First-principles data

compound	system	functional	remark	result
amorphous SiO2 with 4.1 OH per nm²	band of the N-C stretch of CH3 bonded to N (mixed with the N-C stretch of CH2 bonded to C and N; skeletal bend at Hf bonded to three N and O; the highest in wavenumber of 3 such; one mode per cell) at the reacting site after the step O-H* + Hf(NEtMe)4 → O-Hf(NEtMe)3* + HNEtMe, 1.5 nm² cell	r2SCAN+rVV10	such values missed their lab check in r2SCAN+rVV10; one small patch, and a learned potential made the glass; the product may have lower forms	harmonic wavenumber 1177 cm-1
c-silicon	B–In defect pair (BSi–InSi), charge -1, C3v symmetry, local vibrational mode: the only one, 2-fold degenerate	RPBE at r2SCAN's lattice	-	harmonic wavenumber (64-site cell, one k-point) 659 cm-1